Simulation summary

Task: estimate the harmonic transition-state theory on r2SCAN+rVV10//rev-vdW-DF2 result for AlCl2I* → AlClI* + Cl* on the Al-terminated θ-CuAl2(001) surface (remark: the same calculation in rev-vdW-DF2 missed its lab check on barriers).
Answer: decadic logarithm of the forward rate coefficient in s⁻¹ at 200 °C 8.4, decadic logarithm of the forward rate coefficient in s⁻¹ at 300 °C 9.1, decadic logarithm of the forward rate coefficient in s⁻¹ at 400 °C 9.6, log10 of the reverse rate coefficient in s⁻¹ per surface site at 300 °C, for unit coverages of the reacting species 9.4 and log10 γ at 300 °C, γ = reaction probability per gas-surface collision 0.0

Task: estimate the ωB97M-V//ωB97X-D3(BJ) result for the removal of one fluorine atom from an isolated TaF5(AsH3) molecule to leave TaF4(AsH3) (remark: not checked against measurements).
Answer: bond dissociation energy D_0 6.13 eV

Task: estimate the HSE06-D3//r2SCAN+rVV10 result for WF6* on β-Ga2O3(010) fluorinated with 2.9 on-top and 8.7 bridging F per nm² (coverage 0.73 per nm², intact) (remark: not checked against measurements; the surface is metastable, as it has a lower form).
Answer: E_ads (negative for stable adsorption) -0.83 eV

Q: What does DFT-r2SCAN give for the fcc Ir(111) / about 10 Å of melt-quenched Ta3SiN2 / fcc Ir(111) junction (the lowest in energy of 3 small samples, listed from the bottom up, close-packed rows parallel, the two leads aligned) (remark: a learned potential made the glass)?
A: The bottom Ir net Bader charge per unit interface area is -7.7 e/nm², the net Bader charge of the Ta3SiN2 normalised by interface area is 14.8 e/nm² and the Bader charge per area on the upper Ir (positive = electron loss) is -7.1 e/nm².